DFT results

[G0W0@r²SCAN] Rb2C2O4 (Pbam): calculated minimum direct gap minus fundamental gap from G0W0, excluding exciton binding = 0.00 eV
[G0W0@r²SCAN] zinc carbodiimide (ZnCN2) (I-42d): calculated minimum direct gap minus fundamental gap from G0W0, excluding exciton binding = 0.43 eV
[G0W0@r²SCAN] ZnGeTeO6 (P312): calculated minimum direct gap minus fundamental gap from G0W0, excluding exciton binding = 0.15 eV
[G0W0@r²SCAN] Li6Si2O7 (P-421m): calculated minimum direct gap minus fundamental gap from G0W0, excluding exciton binding = 0.19 eV